{"compound": "Ga₃AlNi₁₀Mn₂", "space_group": "Amm2", "method": "r²SCAN", "remark": "doubtful: it includes the strain energy of another functional's geometry", "energy of mixing from MnNi5Ga2 and MnNi5Al2 in the I4/mmm structure [meV/atom]": -1.204}